DFT results

When gaseous Y2(C5H4Me)4(OiPr)2 (from the crystal with space group P21/c, 2 formula units per primitive cell) is calculated with rev-vdW-DF2, the permanent dipole moment is 0.00 D, the average yttrium–oxygen bond length is 2.255 Å, the average yttrium–carbon bond length is 2.675 Å and the mean bridged Y-Y distance is 3.538 Å.
We ran r2SCAN-D4//ωB97X-D3(BJ) on gaseous BF3(NCMe) (name: (acetonitrile)trifluoroboron) (remark: not checked against measurements; the double hybrid and the other functionals disagree) and found that its vertical ionization energy is 12.17 eV.
We ran DFT-r2SCAN on interstitial H in MoN [Pnma] (most stable site, H next to 3 Mo and 4 N) and found that its lowest of the three local vibrational mode energies of H (host atoms fixed) is 151 meV, its intermediate ħω of the three localized H modes in a rigid host lattice is 154 meV and its highest vibrational mode energy ħω of H (host atoms fixed) is 214 meV.
When a free-standing (101) film of 5 cation layers cut from tetragonal (P42/nmc) Hf0.5Zr0.5O2 (indexed on a 3.6 × 3.6 × 5.2 Å cell, Hf and Zr in alternate planes, with 5 H2O taken up on each face per 45 Å² cell) is calculated with r2SCAN on r2SCAN+rVV10 geometries (remark: the same calculation in r2SCAN+rVV10 missed its lab check), the surface energy per unit area (mean of both faces, relative to the crystal and free H2O at 0 K) is -0.56 J/m^2 and the mean H2O uptake energy per molecule, relative to the adsorbate-free film (negative if downhill) is -1.034 eV.
When the reaction Nb(Cp)* → Nb(cyclo[CCHCHCHCH])* + H* on Si-terminated NbSi2(10-12) is calculated with optB88-vdW//rev-vdW-DF2 (remark: this method puts whole depositions too far uphill), the reaction energy E_rxn, non-interacting separate adsorbates is 0.20 eV.
We ran ωB97M-V//ωB97X-D3(BJ) on the gas-phase dissociation iPrOH → CH3CH(CH2)OH + H (parent molecule: isopropanol) (remark: not checked against measurements) and found that its BDE(0 K) is 4.33 eV.
When BaRh2Si2 [P21/c, No. 14] (r²SCAN geometry, b < c < a setting) is calculated with r2SCAN+SOC + Boltzmann transport with a constant mean free path (remark: the same calculation in r2SCAN missed its lab check; the mean Hall coefficient's sign depends on the scattering that is assumed; so anisotropic that a polycrystal's value can lie far from the mean), the directionally averaged low-field Hall coefficient R_0 at T = 295 K is 1.45 ×10⁻¹⁰ m³/C.
When the gas-phase reaction CoCl2(C2H4) → CoCl2 + C2H4 is calculated with ωB97M(2)//PBE0-D3(BJ) (remark: this method missed its lab check), the bond dissociation enthalpy (BDE) at 298 K is 51.8 kJ/mol.
When B-doped wurtzite GaN with B on 8.33% of cation sites ((0001) film, ε_xx = ε_yy = +1%, single SQS cell (Ga44B4N48)) is calculated with DFT-PBEsol (remark: not checked against measurements), the a is 3.161 Å and the unit-cell parameter c is 5.077 Å.
When the gas-phase dissociation MoCpCl⁻ → MoCl⁻ + Cp is calculated with ωB97M-V//ωB97X-D3(BJ) (remark: not checked against measurements; a ground state's spin is unsure), the energy change on dissociation at 0 K is 3.63 eV.
We ran LAK ΔSCF on r2SCAN geometries on an In atom (neighbours O at 2.13, 2.19, 2.20, 2.23 and 2.26 Å; H at 1.92 Å; nearest metal In at 3.22 Å; 1.92 Å from the defect) at an O vacancy holding one H (charge +1; as H on metal; the missing O was bonded to 2 In, 1 Ga and 1 Zn; nearest metals In at 2.1 Å, Zn at 2.2 Å, In at 2.2 Å, Ga at 2.4 Å and In at 3.6 Å) in amorphous phase of In-Ga-Zn-O with 10:1:1 cation stoichiometry (remark: not checked against measurements; a learned potential made the glass; without the cell's charged background, about 0.2 eV higher per unit of positive charge) and found that its In 3d BE shift vs. mean In BE of the defect-free film is 0.30 eV.
When the gas-phase dissociative electron attachment e⁻ + AlCpH2 → AlCpH⁻ (rearranged) + H is calculated with r2SCAN-D4//ωB97X-D3(BJ) (remark: not checked against measurements), the 0 K thermochemical limit for the reaction is 2.25 eV.
We ran optB86b-vdW on r2SCAN geometries on dissolved Mo in TiSi2 [Fddd] (rich limits set by the pure elements or spontaneous vacancies, ignoring other compounds) (remark: the same calculation in r2SCAN missed its lab check) and found that its equilibrium E_a for Ti-vacancy-assisted diffusion from the ground-state site, Ti-rich is 8.81 eV and its Q (V_Ti mechanism, equilibrium, Si-rich, from the most stable site) is 7.16 eV.
When C_Al in AlSb (aluminium antimonide) [F-43m, No. 216] (defect charge +1, concentration 1e20 cm⁻³, carrier-phonon scattering not included) is calculated with HSE06 (partly with r2SCAN force constants) + T-matrix and Boltzmann transport (remark: the same calculation in r2SCAN missed its lab check on dopants that give free carriers), the mean phonon-defect scattering rate at 0.5 THz (mass perturbation only) is 0.00094 ns⁻¹, the mean phonon-defect scattering rate at 1 THz (mass perturbation only) is 0.018 ns⁻¹, the mean phonon-defect scattering rate at 1.5 THz (mass perturbation only) is 0.15 ns⁻¹, the mean phonon-defect scattering rate at 2 THz (mass perturbation only) is 0.86 ns⁻¹ and the mean phonon-defect scattering rate at 3 THz (mass perturbation only) is 1.6 ns⁻¹.
We ran transition-state theory on rev-vdW-DF2//r2SCAN+rVV10 on the reaction N-H* + Ru(tmm)(CO)3 → N-Ru(CO)3(tmm·H)* (Ru(tmm)(CO)3 = tricarbonyl(trimethylenemethane)ruthenium) at a full inhibitor layer of dichlorodimethylsilane (bound by SiMe2Cl2 + H* → SiC2H6Cl* + HCl; 2.6 per nm²), less one molecule per cell, on amorphous Si3N4 with 4.3 NH2 and 4.3 NH per nm² (1.16 nm² cell, gas at 10 Pa) (remark: not checked against measurements; from a constrained structure, not a true saddle; its edge-sharing tetrahedra may be unusually reactive; one patch of a glass that a learned potential made; the slab has a lower form; the true top may be higher; with estimated vibrations) and found that its activation energy of the reaction from the adsorbed state, from the local Arrhenius slope at 250 °C is 1.18 eV, its log10[k(250 °C)/s⁻¹] for the adsorbed precursor state reacting is 1.8, its log10 of the reverse rate constant in s⁻¹ at 250 °C is 7.9 and its lg(r_f / s⁻¹) per site, reverse reaction excluded, T = 250 °C is -7.7.
We ran DFT-PBEsol on Sn impurity at the bcc Mo Σ5 (310)[001] symmetric tilt GB (1.27 solute atoms/nm²) (remark: the same calculation in r2SCAN missed its lab check) and found that its segregation energy at the most stable site, relative to the most stable site in bulk Mo (negative = bound) is -0.65 eV.